Calculated properties

Compound  Symmetry  Case  Theory  Calculated band gap E_g [eV]  measured
A15 W3Si  Pm-3n  -  r²SCAN  0.00  band gap = 0 eV (A15, a metal, no gap)
orthorhombic Cu3Al5  Pmm2  -  HSE06  0.00  -
rhombohedral MgSnBr6  R-3  under biaxial strain of -3% in the (0001) plane  HSE06  2.35  -
monoclinic Ge2BiGaSe5  Cm  -  r²SCAN  0.87  -